amorphous W36Si14N50 with one W atom replaced by Ge, averaged over sites
functional: RPBE on r2SCAN geometries
remark: not checked against measurements; a learned potential made the glass; some hops end in hardly any well; only 1 site gave a value; sites were chosen for an easy hop of the host's atom
vacancy-mechanism activation energy referenced to W self-diffusion, ΔEm − Eb with Eb positive for attraction: -0.96 eV